Computed values

As5Ba8Cl (I-4, #82); r²SCAN+rVV10; electrons per atom (filled shells, Cl 3p): 5.8; band centre from the valence band top (filled shells, Cl 3p): -5.13 eV
Al2IrV (Fm-3m, #225); r²SCAN; electrons per atom (filled shells, V 3d): 4.1; band centre from the Fermi level (filled shells, V 3d): -1.42 eV; electrons per atom (filled shells, Ir 5d): 8.2; band centre from the Fermi level (filled shells, Ir 5d): -3.09 eV; electrons per atom (filled shells, Al 3p): 2.2; band centre from the Fermi level (filled shells, Al 3p): -3.85 eV
BiNSc4Sn (Cmcm, #63); r²SCAN; electrons per atom (filled shells, Bi 6s): 1.6; band centre from the Fermi level (filled shells, Bi 6s): -11.86 eV; electrons per atom (filled shells, Bi 6p): 3.9; band centre from the Fermi level (filled shells, Bi 6p): -3.36 eV; electrons per atom (filled shells, N 2p): 4.2; band centre from the Fermi level (filled shells, N 2p): -4.62 eV
Fe5Ir (Cmmm); r²SCAN; electrons per atom (filled shells, Fe 3d): 6.7; band centre from the Fermi level (filled shells, Fe 3d): -2.60 eV; electrons per atom (filled shells, Ir 5d): 8.1; band centre from the Fermi level (filled shells, Ir 5d): -3.41 eV
CuS5Sr2Ti (Cmc21, #36); r²SCAN; electrons per atom (filled shells, Cu 3d): 9.5; band centre from the Fermi level (filled shells, Cu 3d): -2.54 eV; electrons per atom (filled shells, Ti 3d): 2.5; electrons per atom (filled shells, S 3p): 5.0; band centre from the Fermi level (filled shells, S 3p): -2.56 eV
Ba2TeSe (R-3m); r²SCAN+rVV10; electrons per atom (filled shells, Se 4p): 5.5; band centre from the valence band top (filled shells, Se 4p): -1.24 eV
AuS3ScSn (Pnma, #62); r²SCAN; electrons per atom (filled shells, Au 5d): 9.5; band centre from the valence band top (filled shells, Au 5d): -4.33 eV; electrons per atom (filled shells, Sc 3d): 1.6; electrons per atom (filled shells, Sn 5s): 1.8; band centre from the valence band top (filled shells, Sn 5s): -6.11 eV; electrons per atom (filled shells, Sn 5p): 1.8
AsCu2S4Zn (I-42m, #121); r²SCAN; electrons per atom (filled shells, Cu 3d): 9.7; band centre from the Fermi level (filled shells, Cu 3d): -2.40 eV; electrons per atom (filled shells, Zn 3d): 10; band centre from the Fermi level (filled shells, Zn 3d): -7.54 eV; electrons per atom (filled shells, As 4s): 1.8; band centre from the Fermi level (filled shells, As 4s): -11.59 eV
CaLaNiO4 (I4mm, #107); r²SCAN+U; electrons per atom (filled shells, O 2p): 5.0; band centre from the Fermi level (filled shells, O 2p): -2.81 eV
Ce2N4SrZn (Cmcm, #63); r²SCAN; electrons per atom (filled shells, Ce 5d): 1.8; band centre from the valence band top (filled shells, Ce 5d): -2.23 eV; electrons per atom (filled shells, Ce 4f): 1.0; band centre from the valence band top (filled shells, Ce 4f): -0.85 eV; electrons per atom (filled shells, Zn 3d): 9.9; band centre from the valence band top (filled shells, Zn 3d): -6.24 eV
CoCu2Mn3O24P6 (P1, #1); r²SCAN+U; electrons per atom (filled shells, Cu 3d): 9.1; band centre from the valence band top (filled shells, Cu 3d): -4.31 eV; electrons per atom (filled shells, Co 3d): 6.7; band centre from the valence band top (filled shells, Co 3d): -5.41 eV; electrons per atom (filled shells, Mn 3d): 4.8; band centre from the valence band top (filled shells, Mn 3d): -4.66 eV
In3La8 (C2/m, #12); r²SCAN; electrons per atom (filled shells, La 5d): 2.3; band centre from the Fermi level (filled shells, La 5d): -1.09 eV; electrons per atom (filled shells, La 4f): 0.1; band centre from the Fermi level (filled shells, La 4f): -0.75 eV; electrons per atom (filled shells, In 5s): 1.2; band centre from the Fermi level (filled shells, In 5s): -5.23 eV